Simulation summary

Ca2V2O7 (C2/m) was studied in r2SCAN, where its second-order elastic constant C11 equals 145 GPa, its second-order elastic constant C12 equals 53.1 GPa, its second-order elastic constant C13 equals 65.8 GPa, its second-order elastic constant C22 equals 99.5 GPa, its second-order elastic constant C23 equals 67.8 GPa and its second-order elastic constant C33 equals 115 GPa.

Within r2SCAN, Bi2O5Sr2 (P21/m, No. 11) is found to have a second-order elastic constant C44 of 23.5 GPa, a second-order elastic constant C55 of 22.8 GPa, a second-order elastic constant C66 of 31.5 GPa, a second-order elastic constant C15 of -1.2 GPa, a second-order elastic constant C25 of -2.2 GPa and a second-order elastic constant C35 of -7.9 GPa.

Within r2SCAN, Al2CaPt2 (I4/mmm, No. 139) is found to have a second-order elastic constant C11 of 136 GPa, a second-order elastic constant C12 of 87.9 GPa, a second-order elastic constant C13 of 96.9 GPa, a second-order elastic constant C33 of 176 GPa, a second-order elastic constant C44 of 37.5 GPa and a second-order elastic constant C66 of 39.6 GPa.

Within r2SCAN, CaZn3Si (Imma) is found to have a second-order elastic constant C11 of 133 GPa, a second-order elastic constant C12 of 25.7 GPa, a second-order elastic constant C13 of 37.9 GPa, a second-order elastic constant C22 of 136 GPa, a second-order elastic constant C23 of 47.5 GPa and a second-order elastic constant C33 of 128 GPa.